| Formula | Symmetry | Case | Method | Remark | Result |
|---|---|---|---|---|---|
| Sr4Te3 | R-3m | - | Meep, on r2SCAN | - | contrast of the mask's dense lines 97.0 %; mask's difference in best focus between two pitches 6.3 nm |
| V5Ru2Os | I4/mmm | - | Ziman's formula (on r2SCAN's electron-phonon coupling, with PBEsol's spin-orbit correction) | - | rise of the phonon-limited resistivity with temperature at 300 K in r2SCAN, with any correction for spin-orbit coupling 0.393 % per K |
| LaBO3 | Pnma, No. 62 | (101)-oriented surface | r2SCAN+rVV10 | - | ionization energy 5.73 eV |
| Zr4ON3 | Cmmm, No. 65 | - | optB86b-vdW | - | density 7.31 g/cm³; energy above competing phases 48 meV/atom; states at Fermi level 0.36 per eV per atom |
| Fe2Mn | Cmcm, No. 63 | - | r2SCAN meta-GGA | - | formation energy 0.16 eV/atom |
| InCuY | P-62m, No. 189 | - | r2SCAN+rVV10 | - | shear modulus 47 GPa; Young's modulus 119 GPa |
| NbInO4 | P2/c, No. 13 | - | r2SCAN+rVV10 | - | net magnetic moment 0.00 μB/atom |
| Al2CaP2 | P6_3/mmc, No. 194 | (10-11)-oriented surface | r2SCAN meta-GGA | - | surface energy 1.03 J/m2 |
| La4CoSn8 | Pmm2 | - | r2SCAN meta-GGA | - | bulk modulus 55 GPa |
| Ir2La4Se | R-3m, No. 166 | - | optB86b-vdW | - | net magnetic moment 0.00 μB/atom |
| SrLi2GeTe4 | I-42m, No. 121 | - | HSE06 hybrid DFT | - | calculated least direct gap 0.74 eV |
| CaBe2As2 | P-3m1 | - | r2SCAN meta-GGA | - | bulk modulus 75 GPa |
| MgCdSe2 | Pmn21 | temperature: 300 | HSE06 hybrid DFT | - | lattice thermal conductivity in its best direction at 300 K by the Boltzmann equation in HSE06 7.11 W/(m K); mean lattice thermal conductivity with one isotope of each element at 300 K by the Boltzmann equation in HSE06 6.43 W/(m K); share of the heat-carrying phonons' scattering that is by four-phonon collisions at 300 K by the Boltzmann equation in HSE06 15.0 %; free path beyond which half of the heat is carried at 300 K by the Boltzmann equation in HSE06 140.1 nm; lattice thermal conductivity along a at 300 K by the Boltzmann equation in HSE06 7.11 W/(m K); lattice thermal conductivity along b at 300 K by the Boltzmann equation in HSE06 5.19 W/(m K) |
| ordered CdSiSb0.5As1.5 | C2, No. 5 | - | r2SCAN's bands fitted to HSE06's (with spin-orbit coupling) | - | band gap of the bands used, in HSE06 with spin-orbit coupling 1.05 eV |
| CuHgMn2O6 | C2/m | temperature: 300 | Boltzmann equation in the hybrid HSE06 | without scattering by spins | mean lattice thermal conductivity at 300 K by the Boltzmann equation in HSE06 26.73 W/(m K); lattice thermal conductivity in its worst direction at 300 K by the Boltzmann equation in HSE06 7.78 W/(m K); ratio of the best direction's lattice thermal conductivity to the worst's at 300 K by the Boltzmann equation in HSE06 6.17 |
| PaRb2F7 | C2/c, No. 15 | - | Meep, on r2SCAN with the gap of HSE06 | - | efficiency of a flat lens's zone at 365 nm 20.4 % |